Formula & Case & Functional & Remark & Result \\
\hline
amorphous In2O3 & reaction In-O + NH3 → In-NH2 + H-O of one molecule with one In-O bond, at one 2.15 Å bond picked for a low product, with the attacked In bonded to 6 O, and the leaving O to 4 In at angles of 95°, 103° and 124° to the bond & PBE0-D3(BJ) on r²SCAN+rVV10 geometries & the same calculation in r2SCAN+rVV10 missed its lab check on reaction energies; a learned potential made the glass; other bonds change too; the search is unsure in glasses with a metal & reaction energy (from the free gas and the empty glass, negative if favourable) -0.28 eV \\
MoSi2(110) surface step SiHI3(a) → SiHI2(a) + I(a) (tetragonal phase, Mo/Si-terminated) & - & RPBE//rev-vdW-DF2 & not checked against measurements & reaction energy (each species adsorbed separately) -0.62 eV \\
reaction Al(CH3)3* → Al(CH3)2* + CH3* on Al-terminated RuAl(100) precovered with 1.9 dmbd per nm² & 1.61 nm² cell, dmbd: 2,3-dimethylbutadiene & RPBE//rev-vdW-DF2 & this method puts whole depositions too far uphill; the program warned about an electronic state & reaction energy (each species adsorbed separately) 0.03 eV \\
*CH3CHCH2 → *CH3CHCH + *H over Rh(100) & - & rev-vdW-DF2 & not checked against measurements & reaction energy (each species adsorbed separately) -0.18 eV \\
bond scission H2O(a) → OH(a) + H(a) on Ru(10-15) with an ethylbenzene adlayer of 1.8 molecules/nm² & 1.69 nm² cell, PhEt: ethylbenzene & optB88-vdW//rev-vdW-DF2 & not checked against measurements & reaction energy (each species adsorbed separately) -0.88 eV \\
the reaction OC(O)CHC(O)O* + O* → OC(O)CC(O)O* + OH* on Pt(111) & - & optB88-vdW//rev-vdW-DF2 & not checked against measurements & reaction energy (each species adsorbed separately) 0.14 eV \\
otherwise H-terminated 4H-SiC(0001) & reaction F* + H* → HF(g) (recombinative desorption) at two neighbouring top atoms (Si-F and Si-H), periodic cell with a 0.98 nm² cross section & r²SCAN+rVV10 & not checked against measurements & reaction energy (to the separated products) 4.59 eV \\
HfI4* → HfI3* + I* on Hf/N-terminated HfN(100) & - & r²SCAN+rVV10//rev-vdW-DF2 & this method puts whole depositions too far uphill & reaction energy (each species adsorbed separately) 0.30 eV \\
reaction cyclo[CH2CH2CH2CHCH]* → cyclo[CH2CH2CHCHCH]* + H* on Mo/N-terminated β-Mo2N(001) & - & optB88-vdW//rev-vdW-DF2 & not checked against measurements & reaction energy (each species adsorbed separately) -0.29 eV \\
Si(110) with a monolayer of F (one on each outermost Si atom) & etch step H(g) → H (on the site's own Si), with none of the surface's bonds parted (the first reaction of H• near the Si-Si chain bond of (*Si)(*SiF)2SiF), periodic slab with a lateral area of 1.25 nm² & HSE06-D3(BJ)//r²SCAN+rVV10 with a CCSD(T) cluster correction & not checked against measurements & reaction energy (from the separated reactants to the product) -0.35 eV \\
the reaction CH3C(O)2CHC(CH2)O* → CH3C(O)2CHC(CH)O* + H* on Ir(100) & - & optB88-vdW//rev-vdW-DF2 & not checked against measurements & reaction energy (each species adsorbed separately) 0.07 eV \\
amorphous SiOₓ with x = 1.75 (modelled as Si40O70) & reaction Si-O + HCl → Si-Cl + H-O of one molecule with one Si-O bond, at one 1.64 Å bond picked for a low product, with the attacked Si bonded to 3 O and 1 Si, and the leaving O to 2 Si at an angle of 139° to the bond & r²SCAN+rVV10 & this method missed its lab check on reaction energies; the glass is a bond-switching model & reaction energy (from the free gas and the empty glass, negative if favourable) -0.36 eV \\